First-principles data

Fe2CoPdNi4 [C2/m], -0.75% uniaxial strain along [010] by EAM (force field) => volume 12 Å³/atom
CdZnS2 [P63mc], -1% biaxial strain in the (10-10) plane by MACE-MPA-0+D3(BJ) (machine-learned potential) => volume 22 Å³/atom
Al4PAs2Sb [P3m1] by GGA-PBE => volume 24 Å³/atom
Al<sub>3</sub>SbAs<sub>2</sub> [P3m1], -4.5% equibiaxial strain in (0001) by MACE-MPA-0 (machine-learned potential) => volume 24 Å³/atom